Computed values

Q: What does HSE06 hybrid DFT give for substitutional Cl on the O site in amorphous In-Zn-O (In:Zn = 1:3) (on the site of a host O formerly bound to Zn (1.92 Å), Zn (1.96 Å), Zn (1.99 Å) and Zn (2.02 Å)) (remark: a learned potential made the glass; not checked against measurements; one site in one model; includes a lasting rearrangement of the glass)?
A: The reaction energy of filling the O vacancy (negative if favourable) (from ½Cl2, charge 0 when empty and +1 when filled, Fermi level at the conduction band minimum) is -2.68 eV and the reaction energy of filling the O vacancy (negative if favourable) (from ½Cl2, charge +2 when empty and +1 when filled, Fermi level at the conduction band minimum) is -1.96 eV.

Task: estimate the r2SCAN meta-GGA result for Sr-doped wurtzite ZnO with Sr on 16.7% of cation sites (zero stress, one Zn₄₀Sr₈O₄₈ special quasirandom structure (SQS)) (remark: not checked against measurements).
Answer: electromechanical coupling kt² 10.1 %

Task: estimate the rev-vdW-DF2 result for W(CO)₆ on an initially clean (110) surface of RuAl (associative (non-dissociative) adsorption at 1.00 nm⁻²) (remark: the same calculation in r2SCAN+rVV10 missed its lab check; at best metastable, as a reacted form is lower in r2SCAN+rVV10).
Answer: adsorption energy (negative if bound) -3.13 eV

Q: What does r2SCAN+rVV10//rev-vdW-DF2 give for Ir(cyclo[CCH2CH2CHCHCH2CH2CH])(EtCp) adsorbed on Si-terminated IrSi(011) (axes b < a < c) (remark: the same calculation in rev-vdW-DF2 missed its lab check)?
A: The formation energy (against Ir(s), CH4(g) and H2(g)) is 14.95 eV.

Task: estimate the LAK + Landauer transport result for the asymmetric 77° grain boundary (3 -1 0)/(1 1 0) in δ-Ni2Si (remark: the same calculation in r2SCAN missed its lab check on pure metals' clean boundaries; may depend on the cell's size; may not be converged).
Answer: specific resistance 1.48 fΩ m², mean electron reflection probability (incident from the (3 -1 0) grain) 48.4 %, mean electron reflection probability (incident from the (1 1 0) grain) 50.4 % and Landauer conductance per area 0.3330 ×10¹⁵ S/m²

Task: estimate the HSE06 + transition-state theory with r2SCAN prefactors result for hydrogen interstitial (H_i) in amorphous In-Zn oxide with In:Zn = 5:1 (174-atom model no. 7) (remark: a learned potential made the glass; the activation energy is too high, to judge by measurements).
Answer: activation energy of the defect's diffusivity (charge +1, 100 to 400 °C) 1.08 eV and log10 of the diffusivity's Arrhenius prefactor in cm²/s (charge +1, 100 to 400 °C) -2.3

Task: estimate the r2SCAN meta-GGA result for a Zn atom (bonded to 4 O; to 5 O without the defect; 2.90 Å from the defect) at interstitial H (charge -1; as a hydroxyl; nearest metals Ga at 2.4 Å, Ga at 2.4 Å, Ga at 2.5 Å, Ga at 2.5 Å and Ga at 2.6 Å) in a-Ga-Zn-O (cation ratio Ga:Zn = 2:1) (remark: such values missed their lab check; a learned potential made the glass; metals trap two of the electrons, and in HSE06 such forms are almost never as stable as charge +1).
Answer: quadrupole coupling C_Q of ⁶⁷Zn -15.7 MHz and field-gradient asymmetry η 0.47

Q: What does r2SCAN meta-GGA give for monoclinic (P21/c) HfO2 (clamped to the polar phase's (001) plane at +3% biaxial strain, in its own lowest orientation) (remark: not checked against measurements)?
A: The energy relative to the polar Pca21 film is -127.9 meV per formula unit.

Task: estimate the r2SCAN+rVV10 result for a Si atom (bonded to 3 H and N, and to O of the surface) of intact adsorbed trisilylamine on InGaZnO₄ (amorphous, bare surface) (coverage 0.86 × 10¹⁴ cm⁻²) (remark: one small patch, and a learned potential made the glass; at best metastable, as a reacted form is lower).
Answer: shortest bond length Si-H 1.49 Å, longest bond length Si-H 1.58 Å, bond length Si-N 1.99 Å, bond length Si-O (to the surface) 1.79 Å and height above the adsorbate-free surface's top heavy atom 0.5 Å

Q: What does HSE06 ΔSCF on r2SCAN geometries give for an In atom (neighbours O at 2.04, 2.10, 2.17 and 2.33 Å; H at 1.80 and 2.35 Å; nearest metal Zn at 2.98 Å; 1.8 Å from the defect) at an O vacancy holding two H (charge 0; as two H on metals; the missing O was bonded to 3 In; nearest metals In at 2.0 Å, In at 2.3 Å, In at 2.8 Å, Zn at 3.5 Å and Zn at 3.6 Å) in a-In-Zn-O (cation ratio In:Zn = 1:5) (remark: not checked against measurements; a learned potential made the glass)?
A: The core-level In 3d binding-energy shift (relative to its element's mean in the defect-free film) is 0.01 eV.

Task: estimate the ωB97M-V//ωB97X-D3(BJ) result for gaseous In(allyl)Me (name: (allyl)(methyl)indium).
Answer: change in the cation's energy on relaxing from the neutral's geometry -0.92 eV

Task: estimate the PBEsol + non-self-consistent spin-orbit coupling on rescaled r2SCAN geometries result for a free-standing 2.28 nm thick (100) film of rhodium (space group Fm3̄m, #225) (12 monolayers).
Answer: density of states at the Fermi level 1.41 states/(eV atom)

Q: What does HSE06-D3(BJ)//r2SCAN+rVV10 give for the etch step (*Si)2(*SiH)CF + HF(g) → (*Si)(*SiH)CHF + *SiF (HF breaking the C-Si back bond; C in place of the reacting Si atom) on hydrogen-passivated Si(100)-2×1 surface with one hydrogen atom on each dimer atom (cell area 1.18 nm²) (remark: r2SCAN+rVV10 missed its lab check on barriers)?
A: The activation barrier (from the adsorbed state) is 1.84 eV, the transition-state energy (relative to the separated reactants) is 1.51 eV and the reverse barrier is 2.31 eV.

Q: What does transition-state theory on rev-vdW-DF2//r2SCAN+rVV10 give for the reaction Ta(NMe2)5 → C10H29N5Ta* + H* (by C-H scission; Ta(NMe2)5 = pentakis(dimethylamido)tantalum) at a full inhibitor layer of acetic acid (bound by AcOH → C2H3O2* + ½ H2; 7.6 per nm²) on bare Ru(0001) (1.57 nm² cell, gas at 10 Pa) (remark: not checked against measurements; from a constrained structure, not a true saddle; the final products' energy is unknown; the inhibitors move aside, over an unknown barrier; with estimated vibrations)?
A: The log10 of the net rate per site in s⁻¹, ignoring competing reactions (150 °C) is -58.8, the log10 of the net rate per site in s⁻¹, ignoring competing reactions (250 °C) is -48.8 and the log10 of the net rate per site in s⁻¹, ignoring competing reactions (350 °C) is -41.9.

Q: What does ωB97M(2)//PBE0-D3(BJ) give for the gas-phase reaction GeMe(OH)3 → Ge(OH)3 + Me?
A: The bond dissociation enthalpy at 298 K is 349.3 kJ/mol.

Task: estimate the r2SCAN+rVV10 result for pseudomorphic osmium on platinum (100) (2-monolayer film) (remark: the program warned about an electronic state).
Answer: work function 5.34 eV, shortest distance from the first layer to substrate Pt 2.79 Å, Bader charge per atom of the first layer 0.26 e, magnitude of the top layer's Hirshfeld spin moment per atom 0.01 μB and top layer's d-band centre relative to the Fermi level -1.63 eV

Task: estimate the r2SCAN + defect scattering theory result for Sn on Au's site in Au (space group Fm-3m).
Answer: residual resistivity in the dilute limit 3.27 μΩ cm per at.%

Q: What does DFT-LDA give for strontium-doped ZrO₂, antipolar orthorhombic phase (Pbca), 3.12% of cation sites doped, 1.56% of oxygen sites vacant as compensation (epitaxial constraint: polar phase (001), biaxial strain +3%, orientation of lowest energy for this phase, 1 SQS, Zr₃₁SrO₆₃) (remark: not checked against measurements)?
A: The shortest edge of the pseudocubic cell is 4.871 Å, the middle edge of the pseudocubic cell is 5.172 Å and the longest edge of the pseudocubic cell is 5.379 Å.

Task: estimate the rev-vdW-DF2 result for HCHO surface species on a Mo₃Si(110) slab with silicon termination (remark: this method missed its lab check on binding energies).
Answer: harmonic free energy of adsorption at 10 Pa (200 °C) -0.01 eV, harmonic free energy of adsorption at 10 Pa (300 °C) 0.25 eV and harmonic free energy of adsorption at 10 Pa (400 °C) 0.50 eV

Task: estimate the r2SCAN + Boltzmann transport with a constant mean free path result for B4 Ni1 Sc1 (space group Pbam, #55) (r²SCAN meta-GGA geometry, axes labelled b, a, c from longest to shortest) (remark: this method missed its lab check; the mean Hall coefficient's sign depends on the scattering that is assumed; the bands' parts of the mean Hall coefficient nearly cancel, so unequal scattering could change even its sign; so anisotropic that a polycrystal's value can lie far from the mean).
Answer: ordinary weak-field Hall coefficient at 295 K (negative if electron-like) (field along a) -2.85 ×10⁻¹⁰ m³/C, ordinary weak-field Hall coefficient at 295 K (negative if electron-like) (field along b) -3.84 ×10⁻¹⁰ m³/C, ordinary weak-field Hall coefficient at 295 K (negative if electron-like) (field along c) 5.81 ×10⁻¹⁰ m³/C and ordinary weak-field Hall coefficient at 295 K (negative if electron-like) (averaged over directions) -0.294 ×10⁻¹⁰ m³/C

Task: estimate the rev-vdW-DF2 result for antimony substituted for one ruthenium atom 2.2 Å beneath the CsCl-type RuSi(110) surface terminated by both ruthenium and silicon (remark: this method missed its lab check on pure metals; metastable, as a structure with a displaced host atom lies over 1 eV lower).
Answer: substitution energy (Sb taken from gaseous SbH3 minus 3/2 H2, Ru returned to solid Ru) 2.86 eV and segregation energy (from the like site 4.2 Å deep, negative if this site is favored) -1.11 eV

Task: estimate the ωB97M-V/C-PCM//B3LYP-D4 result for the aqueous oxidation of the Si-H bond of Si(OSiH3)(SiH3)(OH)-H (a cluster model of silicon with oxygen) by HO2⁻ (3 further explicit waters, etchant at 1 mol/L, multistep oxidation) (remark: this method missed its lab check).
Answer: Gibbs energy of the reactant complex relative to the separated reactants (25 °C) -21.3 kJ/mol, Gibbs energy of the first transition state relative to the separated reactants (Si-O forms, 25 °C) 9.7 kJ/mol, Gibbs energy of the intermediate relative to the separated reactants (adduct, 25 °C) -15.2 kJ/mol and Gibbs energy of the product complex relative to the separated reactants (25 °C) -465.4 kJ/mol

Q: What does r2SCAN+rVV10 give for BuNH2 adsorbed on α-cristobalite SiO2(101) with 2.4 OSiMe3 and 2.4 OH per nm² (associative (non-dissociative) adsorption at 0.61 nm⁻²) (remark: not checked against measurements; one of several forms of this termination)?
A: The adsorption energy (negative if bound) is -0.95 eV.

Q: What does DFT (PBEsol) give for Y-doped wurtzite Al₀.₆₇Sc₀.₃₃N with Y on 8.33% of cation sites ((0001) film, equibiaxial strain -1%, one SQS realization, cell contents Al₂₈Sc₁₆Y₄N₄₈) (remark: not checked against measurements)?
A: The lattice constant a is 3.300 Å and the lattice constant c is 5.063 Å.

Task: estimate the HSE06 hybrid DFT result for the F_C defect in carbon (space group Fd3̄m, #227) (charge +2, spin 1/2, about C3v symmetry, nucleus: F with 1 C at 1.46 Å, part of the defect, 1.95 Å from the atom with the most spin).
Answer: net spin on the atom (in its Voronoi cell) 0.064 electrons, net s spin on the atom (in its PAW sphere) 0.030 electrons and net p spin on the atom (in its PAW sphere) 0.001 electrons

Task: estimate the r2SCAN with HSE06 band edges result for the Ru_Ti defect in rutile titanium dioxide (remark: less sure for a partly filled d or f shell; the host's gap is unsure).
Answer: transition level above valence band (+4/+3) 0.43 eV, transition level below conduction band (+4/+3) 2.95 eV, transition level above valence band (+1/0) 1.74 eV, transition level below conduction band (+1/0) 1.63 eV, transition level above valence band (0/-1) 2.15 eV and transition level below conduction band (0/-1) 1.23 eV

Q: What does r2SCAN+rVV10 give for perovskite CaTiO₃ with 1 Sc and 1 Nb both substituting for Ti per 8 formula units (most stable arrangement identified, P1 cell fully relaxed at 0 GPa) (remark: not checked against measurements)?
A: The mean bond length of Ca is 2.456 Å, the shortest bond of Ca is 2.267 Å, the effective coordination number of Ca is 7.4, the largest displacement of Ca from its ideal site is 0.33 Å, the mean bond length of Ti is 1.956 Å and the shortest bond of Ti is 1.874 Å.

Q: What does ωB97M-V//ωB97X-D3(BJ) give for the gas-phase ion-pair formation e⁻ + Ni(CO)(PF3) → Ni(PF3)⁻ + CO⁺ + e⁻ (remark: not checked against measurements)?
A: The thermochemical threshold energy at 0 K is 15.23 eV.

Task: estimate the r2SCAN+rVV10 result for the reaction SiH4(g) → SiH3* + H* (dissociative adsorption) at the two atoms of one dimer (bare Si and bare Si) on clean Si(001)-2×1, with one Ga atom in the nearest like top site that isn't bonded to the site (2.36 nm² cell).
Answer: Si-Si distance at the transition state (a bond that the reaction forms) 2.82 Å, H-Si distance at the transition state (a bond that the reaction forms) 1.61 Å, Si-H distance at the transition state (a bond that the reaction breaks) 1.70 Å and lower bound on the transition state's imaginary frequency 177 cm-1

Q: What does RPBE//rev-vdW-DF2 give for dissociation of adsorbed N₂H₄ into 2 adsorbed NH₂ on Mo(321) (remark: not checked against measurements)?
A: The reaction energy (each species adsorbed separately) is -3.50 eV.

Q: What does r2SCAN ΔSCF on HSE06 geometries give for an N atom (bonded to 2 Si at 1.67 to 1.74 Å and 1 Hf at 2.22 Å; 0.1 Å into the amorphous HfO2 from the SiO2/HfO2 interface nearest the channel's lower face) in a stack of HfO₂/SiO₂:N/Si(001) (remark: atoms' shifts narrowly missed their lab check; one small model of the interface)?
A: The core-level N 1s binding energy (from the valence band maximum of Si, calibrated to one measured line) is 396.82 eV.

Task: estimate the PBEsol on r2SCAN geometries result for an extra Cu atom in porous organosilicate glass (SiCOH) with two methyl groups to three Si (charge -1, Fermi level at mid-gap, mean over cells' lowest sites) (remark: not checked against measurements; the glass is a bond-switching model).
Answer: solution energy (against bulk Cu) 4.11 eV and solution energy (against a free Cu atom) 0.03 eV